Computed values

In<sub>2</sub>PuO<sub>6</sub> [P4<sub>2</sub>/mnm, no. 136] was studied in r2SCAN, where its absolute value of the spin moment μ<sub>S</sub> at the Pu site (SOC included) equals 1.96 μ_B and its total spin magnetic moment with spin-orbit coupling equals 1.89 μB per formula unit.